Calculated properties

Cu8Ge (space group I4/mmm), (100) surface, 11.4 Å film by r2SCAN -> surface formation energy 1.62 J/m2
SrSiV₂O₈ (space group P3̄), (101̄0) surface plane, 4.6 Å slab by HSE06 -> mean nearest-neighbour distance 1.772 Å, height difference between the highest and lowest nuclei in the film 3.020 Å, shortest nearest-neighbor distance 1.603 Å
ordered Ta₀.₂₅Nb₀.₇₅Co (space group Pm) by MACE-MPA-0 (machine-learned potential) -> enthalpy of mixing ΔH_mix from the Cmcm end members TaCo and NbCo 0.170 meV per atom
intermetallic La₂RuNi₃ (space group R3̄m), Ca-for-La substitution, 1 in every 8 substituted by r2SCAN -> ΔE_sub 0.56 eV